Simulation summary

| crystal | system | functional | remark | result |
|---|---|---|---|---|
| CuInSe2 (110)/SiGe (110) | - | r2SCAN+rVV10 with HSE06 band edges | not checked against measurements | valence band offset (CuInSe2 relative to SiGe) -0.64 eV; conduction band offset (CuInSe2 relative to SiGe) -0.90 eV |
| TaN (10-11) [P-6m2] on In6S7 (001) | - | r2SCAN+rVV10 with HSE06 band edges | this method failed a lab check: a barrier's change between two metals on one substrate | Φ_Bn -0.05 eV; Φ_Bp 0.75 eV |
| WC (10-10) on HoNiSb (100) | - | r2SCAN+rVV10 with HSE06 band edges | this method failed a lab check: a barrier's change between two metals on one substrate; 4f levels left out | Φ_Bn 0.39 eV; Φ_Bp 0.02 eV |
| Pd7Se4 (010) on TeO2 (100) | - | r2SCAN+rVV10 with HSE06 band edges | this method failed a lab check: a barrier's change between two metals on one substrate | Φ_Bn 1.84 eV; Φ_Bp 2.28 eV |
| interstitial H at the TiN(001)/InP(001) interface | 1.43×10¹⁴ per cm² | DFT (r2SCAN) | the Fermi level reaches a band edge; an idealized interface; this method failed its lab check on Si and Ge | change in n-type Schottky barrier height (doped − undoped) 0.35 eV |
| junction between In0.25Al0.75P and Hg0.125Zn0.5Cd0.375S (substrate: Ge(110)) | - | HSE06+SOC | - | valence band offset (In0.25Al0.75P relative to Hg0.125Zn0.5Cd0.375S) 0.699 eV; calculated band gap of In0.25Al0.75P 2.155 eV; calculated band gap of Hg0.125Zn0.5Cd0.375S 2.257 eV |
| Nb3Ca on amorphous ZrO2 | - | r2SCAN with HSE06 band edges | a learned potential made the glass; doubtful | Φ_Bp 4.384 eV |
| AgAlTe2 (103)/AgInSe2 (103), coincidence cell 3 | - | r2SCAN+rVV10 with HSE06 band edges | not checked against measurements | valence band offset (AgAlTe2 relative to AgInSe2) 0.35 eV; conduction band offset (AgAlTe2 relative to AgInSe2) 1.43 eV |
| R-3m RbLuO2(10-11) on R-3 TiNb3O6(10-11) | - | r2SCAN+rVV10 with HSE06 band edges | - | valence band offset (RbLuO2 relative to TiNb3O6) -2.64 eV; conduction band offset (RbLuO2 relative to TiNb3O6) 1.18 eV |
| Pd (111)/CuAlO2 (01−12) interface | - | r2SCAN+rVV10 | this method failed a lab check: a work of adhesion's change between two substrates | work of separation W_sep 1.42 J m⁻²; W_adh (upper limit 2 × metal surface energy) 1.42 J m⁻²; contact angle θ 104 deg |
| AlB2 (0001)/InSb (110) junction | - | r2SCAN+rVV10 | this method failed a lab check: work of separation | work of separation W_sep 0.92 J m⁻² |
| Mo3Ge (100)/NiTiO3 (10-11) junction | - | r2SCAN+rVV10 | - | shortest nearest-neighbor distance across the interface 2.12 Å; potential step due to the interface dipole -0.17 eV |
| Cu (111)/BaO-terminated BaSnO3 (001) interface | - | r2SCAN+rVV10 | this method failed a lab check: a work of adhesion's change between two substrates | work of separation W_sep 0.63 J m⁻²; W_adh (upper limit 2 × metal surface energy) 0.63 J m⁻²; contact angle θ 131 deg |
| C2/m PaOBr3(001) on R-3m RbSmSe2(10-11) | - | r2SCAN+rVV10 with HSE06 band edges | 4f levels left out | valence band offset (PaOBr3 relative to RbSmSe2) -1.71 eV; conduction band offset (PaOBr3 relative to RbSmSe2) -1.42 eV |
| CoCr gate electrode on ZrO2 | - | DFT (r2SCAN) | a learned potential made the glass; this method failed a lab check: effective work function on HfO₂ | EWF 4.197 eV |
| Hf0.9Si0.1O2–GaN interface | - | DFT (r2SCAN) | a learned potential made the glass | dielectric layer mass density 8.129 g/cm3; high-frequency dielectric constant of the insulator 3.819 |
| Cmcm VB(111) on Pnma Ca2SiO4(100) | - | r2SCAN+rVV10 | this method failed a lab check: work of separation | work of separation W_sep 1.18 J m⁻² |
| ZnO (11-20)/Na3As (0001) | - | r2SCAN+rVV10 with HSE06 band edges | - | valence band offset (ZnO relative to Na3As) -2.36 eV; conduction band offset (ZnO relative to Na3As) -0.56 eV |
| Sn in place of Al or Ga at the interface of AlAs on GaAs(001) | 1.56×10¹⁴ per cm² | hybrid DFT (HSE06) | - | energy change on moving the impurity from the main interface site to the Ga site in the bulk of GaAs 0.05 eV; solute energy relative to the main interface site (substituted for Ga, second atomic layer on the GaAs side) 0.05 eV; energy difference ΔE for Al-site substitution in the first AlAs atomic layer, measured from the main interface site 0.00 eV; energy change on moving the impurity from the main interface site to the Al site in the bulk of AlAs -0.03 eV |
| TiSi2 (010) [Cmcm] on Ca4Sb2O (001) | - | r2SCAN+rVV10 with HSE06 band edges | this method failed a lab check: a barrier's change between two metals on one substrate | Φ_Bn 0.37 eV; Φ_Bp 0.99 eV |
| substitutional Sn on the Si site at the WSi2(110)/Si(111) interface | 1.95×10¹⁴ per cm² | hybrid DFT (HSE06) | the contact is strongly strained; an idealized interface; the same calculation in r2SCAN failed its lab check | substitutional impurity energy in the bulk of the silicon, referenced to the principal interfacial site 0.30 eV; relative energy (Si site in the 3rd Si atomic layer vs. main interface site) 0.17 eV; dopant energy on the Si lattice site in the second Si atomic layer from the interface, relative to the primary interface site 0.00 eV; energy change on moving the impurity from the main interface site to the Si site in the bulk of WSi2 2.42 eV |
| Ga3Co gate electrode on ZrO2 | - | DFT (r2SCAN) | a learned potential made the glass; this method failed a lab check: effective work function on HfO₂ | EWF 3.971 eV |
| P-4m2 Ga2AsP(100) [zincblende (110)] on I-42d CuInSe2(110) | - | r2SCAN+rVV10 | not checked against measurements | valence band offset (Ga2AsP relative to CuInSe2) -0.29 eV; conduction band offset (Ga2AsP relative to CuInSe2) 1.09 eV |
| Nb (110)/Zr-terminated SrZrO3 (101) interface | - | r2SCAN+rVV10 | this method failed a lab check: a work of adhesion's change between two substrates | work of separation W_sep 1.80 J m⁻²; W_adh (upper limit 2 × metal surface energy) 1.80 J m⁻²; contact angle θ 106 deg |
| Ca4Sb2O (001)/ZnCO3 (10-14) | - | r2SCAN+rVV10 with HSE06 band edges | - | valence band offset (Ca4Sb2O relative to ZnCO3) 3.25 eV; conduction band offset (Ca4Sb2O relative to ZnCO3) -1.22 eV |
| Gd5Si3 on Si(111), with segregated H | - | r2SCAN with HSE06 band edges | this method failed its lab check; 4f levels left out | Φ_Bn 0.32 eV; Φ_Bp 0.80 eV |
| Zn2SnO4 (100) [spinel (110)]/ScNiBi (110) junction | - | r2SCAN+rVV10 | - | work of separation W_sep 2.17 J m⁻²; shortest nearest-neighbor distance across the interface 1.91 Å; potential step due to the interface dipole 1.40 eV |
| Nb2CS2/ML MoSi2N4 junction | - | r2SCAN+rVV10 with HSE06 band edges | this method failed a lab check: a barrier's change between two contacts, against spectra | Φ_Bn 1.916 eV; Φ_Bp 0.461 eV |
| Mo0.75W0.25Te2/InSe bilayer | - | r2SCAN+rVV10 | - | interfacial binding energy (E_b) 14.16 meV/Å²; interlayer distance d 3.679 Å; interface dipole barrier -0.067 eV |
| amorphous Hf0.8In0.2O1.9 on GaN | - | r2SCAN with hybrid band edges | a learned potential made the glass; this method failed a lab check: barrier for electrons | electron tunneling barrier 0.643 eV |
| TaB2 (10-11)/Cu2SnTe3 (010) junction | - | r2SCAN+rVV10 | - | work of separation W_sep 1.19 J m⁻²; shortest nearest-neighbor distance across the interface 2.08 Å; contact potential across the interface -0.05 eV |
| Al0.8Sm0.2O1.5–GaN interface | - | dielectric-dependent PBE0 | a learned potential made the glass; 4f levels left out | calculated dielectric film band gap (E_g) 6.766 eV |